Computed values

| Compound | Symmetry | Case | Theory | Remark | Result |
|---|---|---|---|---|---|
| AuPd2V | R-3m, no. 166 | - | HISS | - | DOS near EF (about ±0.2 eV) 0.661 states/eV per atom; Fermi-surface average of vF 5.608 10⁵ m/s; relative energy vs. the P4/mmm polymorph 76.20 meV atom⁻¹ |
| AgNiSn2 | P21/m, no. 11 | -3% uniaxial strain along [010] | PBEsol | - | volume 18.6 Å^3/atom |
| NiSb4Te7 | P-3m1, no. 164 | at 8 GPa | LDA | - | volume 24.5 Å^3/atom |
| Br6MnSr2 | R-3, no. 148 | on the lattice of Ca2MnBr6 | rev-vdW-DF2 | - | net magnetic moment μ 0.56 μ_B/atom |
| Ba3SnO4 | Amm2 | - | SevenNet-0 (machine-learned potential) | - | volume 21.1 Å^3/atom |
| hexagonal C40 titanium disilicide | - | +1.5% uniaxial strain along [1-100] | revTPSS | - | DOS near EF (about ±0.2 eV) 0.400 states/eV per atom |
| NbO6ScSr2 | P4/mcc, no. 124 | - | vdW-DF2 | doubtful | electron effective mass 0.90 m_0 |
| AuCu5 | P-62m | - | BLYP | - | ΔEf 0.00 eV/atom |
| Al2LaLuO6 | P4/mmm, no. 123 | - | SevenNet-l3i5 (machine-learned potential) | - | volume 10.5 Å^3/atom |
| PbTe4Zn3 | I-42m, no. 121 | - | PET-OMAD-S+D3(BJ) (machine-learned potential) | without LO-TO splitting | highest phonon wavenumber at q = 0 (without LO–TO splitting) 205 cm-1 |
| Al3AsInSb3 | P3m1, no. 156 | - | SCAN+rVV10 | - | calculated energy gap 0.51 eV |
| GeMg4O5 | I4/mmm, no. 139 | - | r2SCAN | - | ΔEf -2.44 eV/atom |
| AsKSn | P63mc, no. 186 | - | LDA | - | direction-averaged hole mass mh (harmonic mean) 0.276 m_0 |
| ClIZr | P1, no. 1 | Cm order | HSE06+D3 | - | E − E(C2/m ordering) 32.01 meV atom⁻¹ |
| Sr2IrPt3Tl4 | P-4m2 | - | r2SCAN | - | volume 24.0 Å^3/atom |
| CN3Zr4 | Cmmm, no. 65 | - | PBEsol | - | ΔEf -1.74 eV/atom |
| PtSnTe6Zr | Cm, no. 8 | - | PBEsol | - | volume 28.3 Å^3/atom |
| MoPt2Al4 | R-3m | on the lattice of CrPt2Al4 | optB88-vdW | - | DOS near EF (about ±0.4 eV) 0.638 states/eV per atom |
| USn | R-3m | +0.8% uniaxial strain along [0001] | PBEsol | without LO-TO splitting | highest phonon wavenumber at q = 0 (without LO–TO splitting) 147 cm-1 |
| Cu8Mo | I4/mmm, no. 139 | - | HSE06 | doubtful: it includes the strain energy of another functional's geometry | ΔEf 0.21 eV/atom |
| Al6Co6Ti | Immm, no. 71 | -2% biaxial strain in the (001) plane | EAM (force field) | doubtful: it relaxed to a cell whose proportions differ from the given one's by over 8% | ΔE vs. the undeformed cell 4.855 meV atom⁻¹; average in-plane stress (tensile positive) -2.789 GPa |
| BaCaIn2Rh4 | P2/m, no. 10 | - | SG4 | - | calculated energy gap 0.00 eV |
| Ag6BiO8P | R3, no. 146 | - | revTPSS | - | DOS near EF (about ±0.4 eV) 0.459 states/eV per atom |
| NaO8P3 | C2/m, no. 12 | -2% uniaxial strain along [001] | DSH | - | calculated energy gap 9.34 eV |